Y7PdBr12 [R-3]; r2SCAN+rVV10 shifted to the HSE06 gap; refractive index at long wavelengths: 3.22; electronic permittivity: 10.4; refractive index at 589 nm: 1.83; birefringence at long wavelengths: 0.646; birefringence at 589 nm: 0.134; onset of direct absorption at 1 per μm: 0.61 eV
C17H13ClN4O [P-1]; r2SCAN+rVV10 shifted to the HSE06 gap; refractive index at long wavelengths: 1.96; electronic permittivity: 3.86; refractive index at 589 nm: 2.14; birefringence at long wavelengths: 0.805; birefringence at 589 nm: 1.116; onset of direct absorption at 1 per μm: 2.77 eV
cubic perovskite praseodymium aluminate; r2SCAN shifted to the HSE06 gap (remark: 4f levels left out); refractive index at long wavelengths: 2.02; electronic permittivity: 4.09; refractive index at 589 nm: 2.05; Abbe number: 45; onset of direct absorption at 1 per μm: 5.82 eV; calculated onset above band gap: 1.48 eV
Ca6HfO8 [Fm-3m]; r2SCAN shifted to the HSE06 gap; refractive index at long wavelengths: 1.81; electronic permittivity: 3.26; refractive index at 589 nm: 1.83; Abbe number: 45; onset of direct absorption at 1 per μm: 6.22 eV; calculated onset above band gap: 0.37 eV